Computed values

1. bare Mo(110), reaction Mo(MeCp)(CO)2(NO) → O* + C8H7MoNO2* (Mo(MeCp)(CO)2(NO) = dicarbonyl(methylcyclopentadienyl)(nitrosyl)molybdenum) at a full inhibitor layer of butanethiol (bound by BuSH → C4H9S* + ½ H2; 5.9 per nm²), less one molecule per cell,, 1.54 nm² cell, gas at 10 Pa: transition-state theory on r2SCAN+rVV10 (remark: not checked against measurements; from a constrained structure, not a true saddle; the inhibitors move aside, over an unknown barrier; the rate leaves out the wait in a deeper state, so may be far too fast; the top may be a constrained point on the way into the layer; with estimated vibrations) Arrhenius parameter Ea for the rate constant from the adsorbed state at 250 °C 1.07 eV, log₁₀ of the Arrhenius prefactor for the surface reaction starting from the adsorbed state, in s⁻¹, at 250 °C 12.1, log10 of the surface reaction rate constant relative to the adsorbed state, k in s⁻¹, T = 250 °C 1.8, lg(k_rev/s⁻¹), T = 250 °C -35.1, decadic logarithm of the reaction probability per incident molecule at 250 °C -11.3
2. wurtzite Al0.67Sc0.33N with Hf on 6.25% of the cation sites and compensating vacancies on 2.08% of the cation sites, stress-free, one quasi-random Al28Sc16Hf3N48 cell: r²SCAN basal-plane static dielectric constant at fixed strain 9.81, ε33^S (static) 14.22
3. gaseous AsHMe, name: hydrido(methyl)arsenic: r2SCAN-D4//ωB97X-D3(BJ) ionization energy (adiabatic) 8.68 eV
4. CoAl [Pm-3m], free-standing (110) slab, 0.2 nm thick,, 1 atomic layer, 300 K, current along [001]: r2SCAN on rescaled PBEsol geometries (remark: not checked against measurements) G_ball/W 2.55 G₀/nm, ballistic conductance per unit area 0.989 ×10¹⁵ S/m², specific ballistic conductance (G/A) divided by its bulk value 2.38, (σ/τ)/(σ/τ)_bulk at equal constant τ 3.89, ratio of majority-spin to total ballistic conductance 74 %